{"compound": "the aqueous cleavage of the Al-O bond of [Al(OH)3-OSi(OH)3]⁻ (a cluster model of a silicate of Al) by acid hydrolysis with H3O⁺", "system": "3 further explicit waters, etchant at 1 mol/L, hydrolysis", "method": "r2SCAN-D4/SMD//B3LYP-D4", "remark": "this method missed its lab check; includes the metal's uptake of water; the metal may hold too few waters; forms with a further bridge, which can be much lower, were left out", "Gibbs energy change ΔG for forming the prereaction complex from the separated reactants at 25 °C [kJ mol⁻¹]": -28.8, "ΔG‡ (Al–O cleavage, 25 °C, vs. separated reactants) [kJ mol⁻¹]": 15.1, "ΔGPC relative to isolated reactants (T = 25 °C) [kJ mol⁻¹]": -8.2}
{"compound": "cubic O3Y2", "system": "Al interstitial defect", "method": "DFT-HSE06", "remark": "a lower state may be missing; the host's gap may be too narrow; this method missed its lab check", "transition level ε(2+/3+) measured from the VBM [eV]": 4.27, "transition level ε(2+/3+) measured down from the CBM [eV]": 1.39}
{"compound": "pair of neutral S and Au atoms in vacuum", "system": "lowest-lying state found, measured from the free-atom dissociation limit", "method": "scalar-relativistic LDA", "remark": "not checked against measurements", "E_int at R = 0.7 Å [eV]": 584.6, "E_int at R = 0.8 Å [eV]": 352.6, "E_int at R = 0.9 Å [eV]": 213.6, "E_int at R = 1 Å [eV]": 130.2, "E_int at R = 1.1 Å [eV]": 79.79, "E_int at R = 1.2 Å [eV]": 48.82}
{"compound": "Al", "space_group": "Fm-3m", "system": "CTB on (111), stretched by 3% perpendicular to the plane, with the work term for that constant stress included", "method": "DFT-r2SCAN", "remark": "rough", "expansion normal to the fault plane [angstrom]": 0.02}